Computed values

With DFT (PBEsol), we obtain for MgZnSSe (P3m1) (+1.6% uniaxial strain along [0001], other dimensions held) a static relative permittivity of 8.6.